Formula, Symmetry, System, Functional, Remark, Relative energy taking the R3̄ atomic ordering with 73% unlike-species pairs as zero [meV per atom]
AlLu₂O₆Sc, R3̄, R-3 order with 64% unlike pairs, GGA-PBE, doubtful: it includes the strain energy of another functional's geometry, 34.12